At the r²SCAN level, Ag$_{2}$O$_{4}$W [P$\bar{1}$] shows a r2SCAN high-frequency relative permittivity of 5.09.

According to r²SCAN, double perovskite O$_{6}$SbScSr$_{2}$ [P2$_{1}$/c] has a r2SCAN high-frequency relative permittivity of 3.89.

According to r²SCAN, AsB$_{31}$N$_{32}$ [Imm2] has a r2SCAN high-frequency relative permittivity of 4.44.

According to r²SCAN, AlInSe$_{3}$ [P6$_{1}$] has a r2SCAN high-frequency relative permittivity of 5.99.

According to r²SCAN, HgZn4S5 [I-4] has a r2SCAN high-frequency relative permittivity of 5.96.

At the r²SCAN level, tetragonal HfO$_{3}$Sr [I4/mcm] shows a r2SCAN high-frequency relative permittivity of 4.08.

According to r²SCAN, BiSb$_{3}$Te$_{6}$ [R3m] has a r2SCAN high-frequency relative permittivity of 33.29.

According to r²SCAN, monoclinic O$_{4}$WZn has a r2SCAN high-frequency relative permittivity of 4.91.

At the r²SCAN level, Ba$_{4}$O$_{9}$Ta$_{2}$ [P6$_{3}$/m] shows a r2SCAN high-frequency relative permittivity of 3.63.

According to r²SCAN, La$_{2}$O$_{5}$Sr$_{2}$ [Cmcm] has a r2SCAN high-frequency relative permittivity of 3.86.

At the r²SCAN level, SrCaSi [Pnma] shows a r2SCAN high-frequency relative permittivity of 12.16.

At the r²SCAN level, CaAl2O4 [P21] shows a r2SCAN high-frequency relative permittivity of 2.77.

According to r²SCAN, TlNbOI4 [C2] has a r2SCAN high-frequency relative permittivity of 7.82.

At the r²SCAN level, AsInS$_{3}$ [Cmc2$_{1}$] shows a r2SCAN high-frequency relative permittivity of 9.16.

At the r²SCAN level, NaSbSe$_{2}$ [R$\bar{3}$m] shows a r2SCAN high-frequency relative permittivity of 10.71.

At the r²SCAN level, CuInMg$_{2}$Se$_{4}$ [I$\bar{4}$2m] shows a r2SCAN high-frequency relative permittivity of 6.38.